Calculated properties

With HSE06 ΔSCF on r2SCAN+rVV10 geometries, we obtain for an N atom (in a molecule with no bond to the surface; bonded to H, C and N; donating an H bond to O) of intact adsorbed 1,2,4-triazole on (101) face of alpha-cristobalite SiO2 with 2.4 O-bound trimethylsilyl groups and 2.4 OH groups per square nanometre (at a coverage of 0.61/nm²) (remark: its lab check passed, but had no case like this; one of several forms of this termination) a binding energy Eb of the nitrogen 1s level with respect to the vacuum level of the surface without adsorbates (calibrated to one measured line) of 406.28 eV.
Calculations on a surface N atom (bonded to 3 Al, and to C of the adsorbate; level with the adsorbate-free surface's top heavy atom) beside intact adsorbed Ru(EtCp)2 on clean (10-10)-oriented AlN surface (at a coverage of 0.59/nm²) with r2SCAN ΔSCF on r2SCAN+rVV10 geometries (remark: its lab check passed, but had no case like this; partly dissociated, with a bond stretched by over 18%) yield a binding energy Eb of the nitrogen 1s level with respect to the vacuum level of the surface without adsorbates (calibrated to one measured line) of 401.89 eV, a N 1s relative binding energy (substrate line set to zero) of 0.78 eV, an initial-state contribution to the substrate-referenced nitrogen 1s binding-energy shift of 0.51 eV and a final-state relaxation term in BE(N 1s) − BE(substrate N 1s) of 0.27 eV.
With HSE06 ΔSCF on r2SCAN+rVV10 geometries, we obtain for a surface N atom (bonded to 2 H, O and Hf; donating an H bond to F; 0.2 Å above the adsorbate-free surface's top heavy atom) beside reacted ClF3 (split into ClF (with no bond to the surface) and 2 × F (on Hf)) on aminated m-HfO2(001) with 3.8 bridging NH2/nm² and 3.8 bridging OH/nm² (at a coverage of 0.95/nm²) (remark: its lab check passed, but had no case like this; the surface is metastable, as it has a lower form; other products may be lower; less sure, as electrons probably drifted into a level that the hole pulls down) a binding energy Eb of the nitrogen 1s level with respect to the vacuum level of the surface without adsorbates (calibrated to one measured line) of 405.83 eV.
Calculations on a surface N atom (bonded to 3 H and Si; donating an H bond to Br, donating 2 H bonds to N; level with the adsorbate-free surface's top heavy atom) beside reacted HBr (split into Br (with no bond to the surface) and H (on N)) on (10-10)-oriented β-Si3N4 with surface concentrations of 4.5 × 10¹⁴ NH2/cm² and 4.5 × 10¹⁴ NH/cm² (at a coverage of 0.76/nm²) with HSE06 ΔSCF on r2SCAN+rVV10 geometries (remark: its lab check passed, but had no case like this; other products may be lower) yield a binding energy Eb of the nitrogen 1s level with respect to the vacuum level of the surface without adsorbates (calibrated to one measured line) of 404.34 eV and a N 1s relative binding energy (substrate line set to zero) of 2.94 eV.
Calculations on an N atom (bonded to 5 Ti at 2.10 to 2.18 Å and 1 Hf at 2.17 Å; 3.0 Å from the defect's centre; in the electrode's outer plane) at an N vacancy (in the electrode's outer plane) in a stack of TiN(001)/m-HfO2(010)/TiN(001) stack with LAK ΔSCF on r2SCAN geometries (remark: atoms' shifts narrowly missed their lab check; one small model of the interface; the stack has a lower, rebuilt form) yield a N 1s BE (vs. EF, calibrated to one measured line) of 397.32 eV and a ΔBE of N 1s (reference: mean line inside the electrode, defect absent) of 0.36 eV.
Calculations on an added N atom (bonded to 1 Al at 1.84 Å and 3 W at 2.04 to 2.13 Å; 1.2 Å outside the electrode's outer plane) at N on O's site (1.2 Å outside the electrode's outer plane) in a stack of amorphous Al2O3 capacitor with W(110) electrodes and 6.2 excess O atoms per nm² with LAK ΔSCF on r2SCAN geometries (remark: atoms' shifts narrowly missed their lab check; one small model of the interface; the stack has a lower, rebuilt form; the oxide's binding energies are probably too high) yield a N 1s BE (vs. EF, calibrated to one measured line) of 396.63 eV.
Calculations on a surface N atom (bonded to 3 Ti, and to Mg of the adsorbate; level with the adsorbate-free surface's top heavy atom) beside the adsorbed product of the step N-H* + MgCp2 → N-Mg(C5H5)* + CpH on (111)-oriented TiN with one NH on every N site of the next growth layer (at a coverage of 1.08/nm²) with r2SCAN ΔSCF on r2SCAN+rVV10 geometries (remark: its lab check passed, but had no case like this; an idealized termination; the product may have lower forms) yield a N 1s core-level binding energy relative to EF (calibrated against one experimental peak) of 395.74 eV, a N 1s relative binding energy (substrate line set to zero) of -1.48 eV, an initial-state contribution to the substrate-referenced nitrogen 1s binding-energy shift of -1.47 eV and a final-state relaxation term in BE(N 1s) − BE(substrate N 1s) of -0.01 eV.
With HSE06 ΔSCF, we obtain for an added N atom (bonded to 1 O at 1.47 Å and 3 In at 2.17 to 2.19 Å; 7.0 Å into the amorphous In3GaZn2O8 from the interface) at an O vacancy with added N (charge +1; 7.0 Å into the amorphous In3GaZn2O8 from the interface) in a stack of amorphous Al2O3 on an amorphous In3GaZn2O8 substrate (remark: atoms' shifts narrowly missed their lab check; one small model of the interface; includes a wider rearrangement of the stack) a N 1s core-level binding energy referenced to the a-In3GaZn2O8 VBM (calibrated against one experimental line) of 395.78 eV.
Calculations on an N atom (bonded to 2 H and C, and to Zr of the surface; donating an H bond to O) of intact adsorbed BuNH2 on hydroxyl-covered monoclinic ZrO2(-111) with a bridging OH density of 4.5 × 10¹⁴ cm⁻² (at a coverage of 0.75/nm²) with PBEsol ΔSCF on r2SCAN+rVV10 geometries (remark: its lab check passed, but had no case like this; a bond of the surface opens) yield a binding energy Eb of the nitrogen 1s level with respect to the vacuum level of the surface without adsorbates (calibrated to one measured line) of 404.12 eV.
With PBEsol ΔSCF on r2SCAN+rVV10 geometries, we obtain for an N atom (bonded to 2 H and N, and to Ta of the surface; one of 2 alike) of intact adsorbed N2H4 on uncovered, distorted (100) face of TaN in its cubic phase (at a coverage of 0.65/nm²) (remark: its lab check passed, but had no case like this; the thin slab distorts; the surface is metastable, as it has a lower form; the slab is probably too thin, so it may be 0.4 eV off) a N 1s core-level binding energy relative to EF (calibrated against one experimental peak) of 401.76 eV and a N 1s relative binding energy (substrate line set to zero) of 3.12 eV.
With r2SCAN ΔSCF on r2SCAN+rVV10 geometries, we obtain for an N atom (bonded to 2 H and C, and to Ti of the surface) of intact adsorbed aniline on hydroxylated anatase TiO2(001) at a terminal OH coverage of 4.7 nm⁻² (at a coverage of 0.78/nm²) (remark: the real surface's full reconstruction is left out) a binding energy Eb of the nitrogen 1s level with respect to the vacuum level of the surface without adsorbates (calibrated to one measured line) of 405.66 eV.
With r2SCAN ΔSCF on r2SCAN+rVV10 geometries, we obtain for an N atom (bonded to H, C and Si) of intact adsorbed SiH2(NHtBu)2 on clean C54-TiSi2(001) slab (at a coverage of 0.64/nm²) (remark: its lab check passed, but had no case like this; the thin slab distorts; the surface is metastable, as it has a lower form; at best metastable, as a reacted form is lower) a N 1s core-level binding energy relative to EF (calibrated against one experimental peak) of 398.60 eV.
With r2SCAN ΔSCF on r2SCAN+rVV10 geometries, we obtain for an N atom (in C8H17Cu2N2; bonded to 2 C and Cu; one of 2 alike) of the adsorbed product of the step O-H* + [Cu(iPr-amd)]2 → O-Cu2(iPr-amd)* + HiPr-amd (iPr-amd = N,N'-diisopropylacetamidinato) on hydroxylated α-Al2O3(0001) surface with 15.3 bridging OH groups per nm² (at a coverage of 0.73/nm²) (remark: its lab check passed, but had no case like this; the product may have lower forms) a binding energy Eb of the nitrogen 1s level with respect to the vacuum level of the surface without adsorbates (calibrated to one measured line) of 402.43 eV.
Calculations on an N atom (in NH2; bonded to 2 H, and to 2 Pt of the surface) of the adsorbed product of the step NH3 → NH2* + H* (NH3 dissociates at a bond to H) on bare Pt(111) (coverage 0.94 per nm²) with RPBE ΔSCF on r2SCAN+rVV10 geometries (remark: the program warned about the relaxation's electronic state; the product may have lower forms) yield a N 1s core-level binding energy relative to EF (calibrated against one experimental peak) of 398.40 eV.
With RPBE ΔSCF on r2SCAN+rVV10 geometries, we obtain for an N atom (in C10H24N3W; bonded to C and W, and to 2 Mo of the surface) of reacted W(NtBu)2(NMe2)2 (split into C10H24N3W (on Mo) and C2H6N (on Mo)) on pristine molybdenum (110) substrate (at a coverage of 0.65/nm²) (remark: its lab check passed, but had no case like this; other products may be lower) a N 1s core-level binding energy relative to EF (calibrated against one experimental peak) of 397.70 eV.
Calculations on an N atom (bonded to 2 C and Ti; one of 2 alike) of intact adsorbed Ti(NMe2)4 on clean (10-10)-oriented GaN surface (at a coverage of 1.01/nm²) with HSE06 ΔSCF on r2SCAN+rVV10 geometries (remark: its lab check passed, but had no case like this; partly dissociated, with a bond stretched by over 18%) yield a binding energy Eb of the nitrogen 1s level with respect to the vacuum level of the surface without adsorbates (calibrated to one measured line) of 403.20 eV and a N 1s relative binding energy (substrate line set to zero) of 1.41 eV.
Calculations on an N atom (in C6H18N3Sn; bonded to 2 C and Sn, and to In of the surface; one of 2 alike) of the adsorbed product of the step O-H* + Sn(NMe2)4 → O-Sn(NMe2)3* + HNMe2 on hydroxylated (111) surface of bixbyite-type In2O3 with a bridging OH coverage of 3.4 nm⁻² (at a coverage of 0.56/nm²) with HSE06 ΔSCF on r2SCAN+rVV10 geometries (remark: its lab check passed, but had no case like this; the product may have lower forms) yield a binding energy Eb of the nitrogen 1s level with respect to the vacuum level of the surface without adsorbates (calibrated to one measured line) of 403.23 eV.
Calculations on an N atom (bonded to 3 H, and to W of the surface) of intact adsorbed NH3 on pristine tungsten (110) substrate (at a coverage of 0.88/nm²) with r2SCAN ΔSCF on r2SCAN+rVV10 geometries (remark: its lab check passed, but had no case like this) yield a N 1s core-level binding energy relative to EF (calibrated against one experimental peak) of 400.18 eV.
Calculations on an added N atom (bonded to 1 Ga at 1.91 Å, 2 Zn at 1.93 to 2.02 Å and 1 In at 2.09 Å; 2.2 Å into the amorphous InGaZnO4 from the interface) at an O vacancy with 2 N in place of 2 O beside it (charge 0; 1.3 Å into the amorphous InGaZnO4 from the interface) in a stack of a-SiO2 on a-InGaZnO4 (model 2) with r2SCAN ΔSCF on HSE06 geometries (remark: atoms' shifts narrowly missed their lab check; one small model of the interface; includes a wider rearrangement of the stack; atoms move off their sites) yield a N 1s core-level binding energy referenced to the a-InGaZnO4 VBM (calibrated against one experimental line) of 395.21 eV.
Calculations on an N atom (in C9H17N2Zr; bonded to 2 C and Zr; one of 2 alike) of the adsorbed product of the step Si-H* + ZrCp(NMe2)3 → Si-Zr(C5H5)(NMe2)2* + HNMe2 on H/Si(100)-(2×1) (1 ML, one H per dimer atom) (at a coverage of 0.85/nm²) with PBEsol ΔSCF on r2SCAN+rVV10 geometries (remark: its lab check passed, but had no case like this; the product may have lower forms) yield a binding energy Eb of the nitrogen 1s level with respect to the vacuum level of the surface without adsorbates (calibrated to one measured line) of 402.92 eV.
With r2SCAN ΔSCF on r2SCAN+rVV10 geometries, we obtain for an N atom (bonded to O, and to 4 Cu of the surface) of intact adsorbed NO on pristine copper (100) substrate (at a coverage of 0.99/nm²) a N 1s core-level binding energy relative to EF (calibrated against one experimental peak) of 399.16 eV.
Calculations on an N atom (in C9H17N2Zr; bonded to 2 C and Zr; accepting an H bond from O; one of 2 alike) of the adsorbed product of the step O-H* + ZrCp(NMe2)3 → O-Zr(C5H5)(NMe2)2* + HNMe2 on dimerized Ge(100) (2×1) fully covered by OH/H pairs, one per dimer, with the OH groups in line along one side of the row (at a coverage of 0.78/nm²) with r2SCAN ΔSCF on r2SCAN+rVV10 geometries (remark: its lab check passed, but had no case like this; the product may have lower forms) yield a binding energy Eb of the nitrogen 1s level with respect to the vacuum level of the surface without adsorbates (calibrated to one measured line) of 402.33 eV.